Computed values

According to GGA-PBE, cubic WO₃ (+3% strain along [111], no Poisson relaxation) has a mean distance to the closest neighbouring atom of 1.931 Å, a shortest center-to-vertex distance in the O coordination polyhedron of 1.931 Å and a maximum distance from O to its first-shell neighbors of 1.931 Å.
At the r²SCAN level, a 2D sheet of SnSSe (uniaxial strain of +1.2% parallel to the shortest primitive vector) shows a mean distance to the closest neighbouring atom of 2.623 Å, a thickness d from the bottommost to the topmost atom of 3.025 Å, a shortest center-to-vertex distance in the S coordination polyhedron of 2.592 Å, a maximum distance from S to its first-shell neighbors of 2.616 Å and an in-plane strain perpendicular to the loading direction of -0.312 %.
According to GGA-PBE, Sc₂Au₂Sn (space group P4/mbm) (using the Sc₂Ni₂Sn cell parameters) has a mean distance to the closest neighbouring atom of 2.665 Å and an average distance from the Au site to its 9 nearest neighbors of 2.718 Å.
According to PBE+D3(BJ), ordered W₀.₅Mo₀.₅S₁.₅Se₀.₅ (space group P3m1) ((0001) biaxial strain, ε∥ = -4.5%, ε⊥ = 0) has a mean distance to the closest neighbouring atom of 2.398 Å, a shortest center-to-vertex distance in the Se coordination polyhedron of 2.504 Å and a maximum distance from Se to its first-shell neighbors of 2.504 Å.
According to GGA-PBEsol, VCoSi (space group Pnma) (under +1.12% shear between [001] and [010]) has a mean distance to the closest neighbouring atom of 2.304 Å, a shortest center-to-vertex distance in the Co coordination polyhedron of 2.215 Å and a maximum distance from Co to its first-shell neighbors of 2.256 Å.
At the GGA-PBEsol level, Bi2AlFeO6 (space group R3) (+3% uniaxial strain along [0001], other dimensions held) (remark: not the ground state) shows a mean distance to the closest neighbouring atom of 1.992 Å, a shortest center-to-vertex distance in the Bi coordination polyhedron of 2.278 Å and a maximum distance from Bi to its first-shell neighbors of 2.500 Å.
According to PBE+D3(BJ), PbZnSiS₄ (space group R3m) ((0001) biaxial strain, ε∥ = -1.5%, ε⊥ = 0) has a mean distance to the closest neighbouring atom of 2.403 Å, a shortest center-to-vertex distance in the Zn coordination polyhedron of 2.228 Å and a maximum distance from Zn to its first-shell neighbors of 2.441 Å.
According to GGA-PBEsol, FeCo₂NiB₂ (space group Cm) (under +3.6% shear between [010] and [100]) has a mean distance to the closest neighbouring atom of 2.084 Å, a shortest center-to-vertex distance in the B coordination polyhedron of 2.067 Å and a maximum distance from B to its first-shell neighbors of 2.148 Å.
At the PBE+D3(BJ) level, CuSe (space group P4/nmm) (+1.6% strain along [110], no Poisson relaxation) shows a mean distance to the closest neighbouring atom of 2.428 Å, a shortest center-to-vertex distance in the Cu coordination polyhedron of 2.428 Å and a maximum distance from Cu to its first-shell neighbors of 2.665 Å.
According to DFT-LDA, ordered In₂S₂.₅Se₀.₅ (space group C2) (+1% strain along [100], no Poisson relaxation) has a mean distance to the closest neighbouring atom of 2.550 Å, a shortest center-to-vertex distance in the In coordination polyhedron of 2.532 Å and a maximum distance from In to its first-shell neighbors of 2.742 Å.
According to GGA-PBE, Zn8S2Se3Te3 (space group Pm) (-4.5% biaxial strain in the (001) plane, other dimensions held) has a mean distance to the closest neighbouring atom of 2.404 Å, a shortest center-to-vertex distance in the S coordination polyhedron of 2.309 Å and a maximum distance from S to its first-shell neighbors of 2.357 Å.
According to PBE+D3(BJ), HfTiS4 (space group P2/m) (+1.5% shear strain between [010] and [001]) has a mean distance to the closest neighbouring atom of 2.445 Å, a shortest center-to-vertex distance in the S coordination polyhedron of 2.433 Å and a maximum distance from S to its first-shell neighbors of 2.521 Å.